initially bare ZrN(100), after adsorbing 7.2 I per nm², reaction HI(g) → I(surface) + 1/2 H2(g), 0.84 nm² cell by rev-vdW-DF2//r2SCAN+rVV10 (remark: not checked against measurements) -> avg. reaction energy, zero to current coverage -1.80 eV
slab model of the monoclinic ZrO$_2$ (001) surface (P21/c, free-standing, 6 cation layers), 2x1 cell, bare film, Al-doped at 1 Zr sites with 1 interstitial H, cell area 54 Å², dopants in the 2nd cation layer by r2SCAN on r2SCAN+rVV10 geometries (remark: not checked against measurements) -> energy to incorporate Al from α-Al₂O₃ and H$_2$O while expelling monoclinic ZrO$_2$ -0.033 eV per Al, doping-induced shift of the dopant-side vacuum level relative to the far-side vacuum level -0.11 eV
monoclinic ZrO2 (P21/c), Cl on O's site next to Nb on Zr's site, charge -1, spin 1/2, on the O site with 3 Zr at a mean 2.09 Å, about C1 symmetry, nucleus: Zr with 7 O at 2.06 to 2.30 Å, 3.4 Å from the atom with the most spin by r2SCAN on HSE06 geometries -> Voronoi atomic spin population ρ 0.002 electrons
Ge segregant at the Ti-terminated Rh(111)/TiN(111) coincidence interface, interfacial solute density of one atom per 1.00 nm², 16:13 surface cells in coincidence at 13.9°, TiN side strained by -0.4% and -0.4% by DFT-PBEsol (remark: the same calculation in r2SCAN missed its lab check; an idealized interface, with no sites tried inside the TiN; the conductor would break within itself first) -> solute-induced change in the work of separation per solute atom in the Rice-Wang model, solute on the TiN side after fracture (negative = embrittling) 0.10 eV
a-In-Ga-O (cation ratio In:Ga = 1:2), In atom (bonded to 5 O; 3.91 Å from the defect) at an O vacancy (charge +2; the missing O was bonded to 1 In and 2 Ga; nearest metals Ga at 1.8 Å, In at 2.1 Å, Ga at 2.6 Å, Ga at 3.2 Å and In at 3.3 Å) by HSE06 on r2SCAN geometries (remark: such values missed their lab check, which had only other elements; a learned potential made the glass; includes a lasting rearrangement of the glass) -> QCC C_Q for In-115 -158 MHz
(2×2) phase of fcc-site O on Ir(111) at 1/4 ML coverage, Ru atom (in C7H9Ru; bonded to 5 C, and to O and 3 Ir of the surface) of the adsorbed product of the step Ru(EtCp)2 → Ru(EtCp)* + EtCp*, surface coverage 0.98 nm⁻² by r2SCAN ΔSCF on r2SCAN+rVV10 geometries (remark: its lab check passed, but had no case like this; its calibration, in a metal, may not carry over; the product may have lower forms; less sure for a transition metal in a compound) -> E$_B$(Ru 3d5/2) (E$_F$ = 0, calibrated to one experimental line) 279.98 eV
a regular N atom (as a self-trapping site) near the interface of SiO2 on Si3N4, 3.1 Å into the amorphous Si3N4 from interface 1, at a site bonded to 3 Si by HISS (remark: one site in one model; the glass itself may hold the carrier; the same calculation in HSE06 missed its lab check) -> E$_t$ − E$_v$ (-1/-2), a-Si$_3$N$_4$ 4.51 eV
gaseous Rh(CO)3(NO), name: tricarbonyl(nitrosyl)rhodium by binary-encounter-Bethe (BEB) theory on G0W0 levels//ωB97X-D3(BJ) (remark: not checked against measurements) -> total electron-impact ionization cross section at the peak 18.0 Å², electron energy at the peak of the ionisation cross section 90 eV
Ru(0001) with one hcp-bound O atom per four top-layer Ru atoms (2×2 periodicity), surface Ru atom (bonded to 9 Ru, and to N of the adsorbate; 1.1 Å below the adsorbate-free surface's top heavy atom; one of 2 alike) beside intact adsorbed Mo(NtBu)2(NMe2)2, surface coverage 0.57 nm⁻² by r2SCAN+rVV10 -> shortest Ru–Ru bond length 2.62 Å, maximum Ru–Ru bond length 2.77 Å, interatomic distance of the Ru-N bond (substrate to adsorbate) 2.23 Å
OH-terminated α-cristobalite SiO$_2$(101) with 4.9 single Si-OH groups per nm², band of the O-H stretch of hydrogen-bonded OH bonded to Si (the lower in wavenumber of 2 such; one mode per cell) at the reacting site before the step Zr-O-H* + HfCl4 → Zr-O-HfCl3* + HCl (earlier: ZrCl4 binds at O-H and loses Cl as HCl, then H2O replaces the grafted group's Cl with OH, releasing HCl (three times)), 1.6 nm² supercell by DFT-PBEsol (remark: not checked against measurements) -> infrared intensity per cell for polarization perpendicular to the surface 140 km/mol
CCHCH$_2$CHCCHC/Pt(111) by rev-vdW-DF2 (remark: this method missed its lab check) -> ΔE$_{form}$ (ref. CH$_4$(g) and H$_2$(g)) 6.94 eV
tetragonal SrTiO3 (I4/mcm), Ru on Ti's site, charge +2, spin 1, about C1 symmetry, nucleus: O with 1 Ru at 1.86 Å, 1 Ti at 2.16 Å and 2 Sr at 2.70 to 2.74 Å, 1.86 Å from the atom with the most spin, mean of 2 alike by hybrid DFT (HSE06) (remark: some of the distortion may be the host's own) -> isotropic ¹⁷O HFCC -3.68 MHz, electron–nuclear dipolar coupling constant T for ¹⁷O (A∥ = A$_{iso}$ + 2T) -10.7 MHz, electric quadrupole interaction constant eQV_zz/h of O-17 3.23 MHz, asymmetry parameter η 0.81, Voronoi atomic spin population ρ 0.095 electrons, s-projected spin magnetization within the atom's PAW sphere 0.001 electrons
breaking of the Al-Sb bond in a cluster model of AlSb, AlCl2(H2O)-SbH2, on reaction with HCl in the aqueous phase, 1 M pre-complexed etchant, +3 explicit H2O, direct reaction, no adduct formed by LC-ωPBE-D3(BJ)/SMD//B3LYP-D4 (remark: this method missed its lab check; the change with temperature is unreliable; the metal has fewer neighbors than in many solids, so may react far more easily than its film; the metal may hold too few waters; ωB97M-V's barriers on metals are below measured ones) -> common logarithm of the transition-state theory (TST) rate per bond per second with 1 molar pre-associated etchant at 80 °C 4.3
0.7 nm⁻² HCl adsorbed on β-Si$_3$N$_4$(0001) with 6.0 nm⁻² OH and 6.0 nm⁻² NH, removal of one surface atom as NH3(g), surface unit cell of 1.50 nm² by HSE06//r2SCAN+rVV10 (remark: not checked against measurements; an upper bound; the starting surface has a lower form) -> lowest removal energy found among the sites, with any ligands supplied by the surface 4.30 eV
AlN(0001), with three F for every four top Al atoms, O atom (bonded to H and C, and to Al of the surface; donating an H bond to F) of intact adsorbed MeOH, coverage 1.00 per nm² by r2SCAN ΔSCF on r2SCAN+rVV10 geometries (remark: not checked against measurements; the slab has an unscreened polarization field; a bond of the surface opens) -> shift in oxygen 1s binding energy from that of oxygen bonded to hydrogen and carbon in methanol vapour 1.02 eV, initial-state part of the O 1s shift (relative to O bonded to H and C in gaseous MeOH) 2.90 eV, final-state (screening) part of the O 1s shift (relative to O bonded to H and C in gaseous MeOH) -1.88 eV
gaseous IrCp(CO)(thf), name: carbonyl(cyclopentadienyl)(tetrahydrofuran)iridium by ωB97X-D3(BJ) -> minimum Ir–C distance between central atom and ligand 1.822 Å, longest Ir–C distance from the central atom to a ligand 2.308 Å, Ir–O distance (center to ligand) 2.147 Å, ∠(C–Ir–Cp_cent) 139 °, angle subtended at Ir by C and O 91 °, ∠Cp–Ir–O 130 °
a-In-Zn-O (cation ratio In:Zn = 1:2), O atom (bonded to 2 In and 2 Zn; 3.24 Å from the defect) at an O vacancy (charge +2; the missing O was bonded to 3 Zn; nearest metals Zn at 2.1 Å, Zn at 2.2 Å, Zn at 2.8 Å, Zn at 2.8 Å and Zn at 3.2 Å) by DFT (r2SCAN) (remark: such values missed their lab check; a learned potential made the glass; the sign means little, as η is near 1) -> ¹⁷O quadrupole coupling constant (C_Q) 3.59 MHz, electric field gradient asymmetry parameter 0.96
Ir adatom on Ag(100) by transition-state theory on r2SCAN+rVV10 (remark: this method missed its lab check on barriers; functionals disagree on its spin) -> hopping rate per path in the easiest direction at 25 °C 2.1e-06 s⁻¹, hopping rate per path in the easiest direction at 100 °C 0.0097 s⁻¹, hopping rate per path in the easiest direction at 250 °C 140 s⁻¹, hopping rate per path in the easiest direction at 400 °C 29000 s⁻¹
Ge-Ge bond of the germanium cluster model GeH(GeH$_3$)(OH)-GeH$_3$ undergoing oxidation by H$_2$O$_2$ plus HCl in aqueous solution, stepwise oxidation mechanism, with 3 additional explicit waters, etchant as a preformed complex at 1 M by PBE0-D3(BJ)/SMD//B3LYP-D4 (remark: this method missed its lab check; ωB97M-V's barriers for Ge and SiGe are far above those from measured etch rates) -> activation free energy at 25 °C (largest rise from the reactants or any earlier minimum) 114.0 kJ/mol, common logarithm of the transition-state theory (TST) rate per bond per second with 1 molar pre-associated etchant at 25 °C -7.2
the gas-phase insertion ScBr3 + SiF2 → Sc(SiBrF2)Br2 by PW6B95-D3(BJ) on a saddle from the learned potential OrbMol-v2 (remark: not checked against measurements; DFT didn't confirm this saddle) -> relative electronic energy of the singlet TS for step 2 of 2 (separated reactants taken as zero) -89.6 kJ/mol
H-passivated diamond(001) (2×1), reaction NH2(g) + H* → NH3(g) (abstraction by a radical) at a surface C atom, surface cell area 1.01 nm² by r2SCAN+rVV10 -> zero-point vibrational energy (ZPVE) correction to the barrier height, measured from the adsorbed state -0.08 eV, ZPE correction to the transition state energy, referenced to the separated reactants -0.04 eV, zero-point vibrational contribution to ΔE$_{ads}$ in the pre-reaction state 0.05 eV, difference in zero-point energy between the separated products and the separated reactants (products minus reactants) 0.07 eV
Hf$_{0.5}$Zr$_{0.5}$O$_2$ in the antipolar orthorhombic phase, space group Pbca (No. 61), epitaxial constraint: polar phase (011), biaxial strain 0%, orientation of lowest energy for this phase, 1 SQS, Hf$_{16}$Zr$_{16}$O$_{64}$ by DFT-PBEsol (remark: not checked against measurements) -> energy above the polar Pca2_1 film -13.6 meV per formula unit
ClF$_3$ on hydroxylated β-phase Ga$_2$O$_3$(010), 5.8 terminal and 5.8 bridging OH per nm², associative (non-dissociative) adsorption at 0.73 nm⁻² by r2SCAN+rVV10 (remark: partly dissociated, with a bond stretched by over 18%; at best metastable, as a reacted form is lower in r2SCAN+rVV10) -> min. d(Cl–O), adsorbate Cl to surface O 1.98 Å, min. d(F–Ga), adsorbate F to surface Ga 1.93 Å, maximum change in Cl–F bond length upon adsorption 0.406 Å
Rh_2 on hydroxylated m-HfO$_2$(-111) (2.3 terminal and 2.3 bridging OH groups per nm²), lowest total energy among the structures sampled, no cluster-surface reaction by HSE06+D3(BJ)//r2SCAN+rVV10 (remark: the same calculation in r2SCAN+rVV10 missed its lab check; may include a change of the surface itself; rests on an intact structure that is metastable against reacting with the surface) -> energy gain per atom on clustering of isolated adatoms (positive if clustering is favorable) 0.08 eV, energy required to detach a single atom from the cluster onto the bare surface as an isolated adatom 0.17 eV